Calculated properties

With DD-r²SCANH, we obtain for AgBiSnS4 (Imma) a computed widest band gap in the vicinity of the Fermi level of 0.961 eV and a computed E_gap (HOMO-LUMO) of 0.961 eV.